compound & space group & theory & result \\
\hline
RbLiCaBr$_4$ & P2$_1$/m & r2SCAN+rVV10 shifted to the HSE06 gap & refractive index at 589 nm (along b) 1.76; refractive index at 589 nm (at 30° from a) 1.77; refractive index at 589 nm (at 10° from c) 1.78 \\
BaSr$_8$As$_6$ & R$\bar{3}$ & r2SCAN+rVV10 & energy above hull 24 meV/atom; cohesive energy 3.74 eV/atom; density 4.31 g/cm³ \\